DFT results

KNaGe2As2 (P3m1, #156), (11-20) surface, slab thickness = 3.8 Å
functional: PBEsol
ionisation energy: 3.23 eV

Ag7Te3Se (Cm, #8), neutral vacant Ag site (Va_Ag) (site 5 of 5), 33-atom host supercell
functional: PBEsol
mean outward NN displacement Δr around the defect: -0.107 angstrom
maximum displacement of a host atom from its unrelaxed position: 0.660 angstrom

LaIrO4 (P21/c), (001) surface, 3.7 Å film
functional: BLYP
conduction band minimum below the vacuum level: 3.51 eV

CaAg3Ga2 (P6/mmm, #191), Al substituting for Ga (Al_Ga), 1 out of 12
functional: MACE-MPA-0 (machine-learned potential)
substitution energy E_sub: 0.00 eV